Task: estimate the ωB97X-D3(BJ) result for the gas-phase silylation reaction RuOF$_4$ + SiH$_4$ → RuO(SiH$_3$)F$_3$ + HF (remark: a species has a lower, rearranged form).
Answer: Ru-Si bond length in the first product (bond formed by the reaction) 2.41 angstrom, Mayer's bond order for the new ruthenium-silicon bond in the first-listed product 0.81 and Hirshfeld stockholder charge on the first product's ruthenium atom 0.77 e